Computed values

formula  case  theory  remark  O 1s core-level binding energy shift relative to the O average in the defect-free film [eV]
amorphous InGaZnO4 of low density (5.24 g/cm³)  O atom (of a hydroxyl; neighbours Ga at 1.94 Å (which has 4 O), Zn at 2.11 Å (4 O), In at 2.24 Å (6 O); H at 0.974 Å; 0.97 Å from the defect) at interstitial H (charge +1; as a hydroxyl; nearest metals Ga at 2.3 Å, Zn at 2.6 Å, In at 2.6 Å, Zn at 3.1 Å and Zn at 3.4 Å)  HSE06 ΔSCF on r²SCAN geometries  a learned potential made the glass; without the cell's charged background, about 0.2 eV higher per unit of positive charge  2.28